Compound	Symmetry	Case	Theory	Remark	Largest local magnetic moment (spin contribution) [μB]
Rb2ScInCl6	R-3	neutral H interstitial, 30-atom cell	GGA-PBEsol	doubtful: the result may have an error that comes from the set-up or the analysis	0.174
Cr₂Ti₃CN₄	R3m, no. 160	-	HSE	-	2.543